Computed values

reaction HCOOH* → CHOH* + O* on Ir(111) precovered with 1.9 hfac per nm², 1.61 nm² cell, hfac: hexafluoroacetylacetonate
functional: optB88-vdW//rev-vdW-DF2
remark: not checked against measurements
Δ_rE for separately adsorbed species: 0.30 eV

bond scission of adsorbed SiHCl that gives SiH* and Cl* on rhodium (100)
functional: rev-vdW-DF2
remark: not checked against measurements
Δ_rE for separately adsorbed species: -1.25 eV